- zinc-blende Ge₀.₅Si₀.₅, substitutional Au on the Ge site, modeled as ordered, charge state q = +1: r2SCAN (remark: rough, as its electronic state depends on the k-points) d(Au–Si) to the closest Si atom 2.36 Å, bond-stretching force constant k between Au and its nearest Si neighbor 8.5 eV/Å², d(Au–Si) for the 2nd–4th nearest Si atoms 2.42 Å, Au–Si stretching force constant for the 2nd to 4th nearest Si atoms 5.2 eV/Å²